Within HSE06, H$_2$HfSe (#160) (-1.5% isotropic strain within the (0001) plane) is found to have a calculated smallest valence-to-conduction band gap at the same k-point of 1.278 eV, a strain-induced change in total energy of 5.229 meV/atom and an average in-plane normal stress (+ tensile, − compressive) of -4.824 GPa.
Within PBE0, InLiPtTi (#216) is found to have a calculated smallest valence-to-conduction band gap at the same k-point of 2.584 eV.
ordered MgAuAl$_{0.75}$Ga$_{0.25}$ (#215) was studied in PBEsol, where its volume per atom equals 19.7 Å³/atom.
Be$_4$CN$_8$Si$_3$ (#5) (-2.4% [001] uniaxial strain) was studied in EV93, where its ⟨ε$_∞$⟩ equals 4.431 and its long-wavelength refractive index n$_∞$ averaged over polarisation directions equals 2.105.